Calculations on La<sub>2</sub>ZnNiO<sub>5</sub> (Ima2, orthorhombic) with r2SCAN+U yield a lead of parallel spins over the best other order of -111 meV per magnetic atom.

Calculations on NiVO(PO4) (C2/c) with r2SCAN+U yield a lead of parallel spins over the best other order of 7 meV per magnetic atom.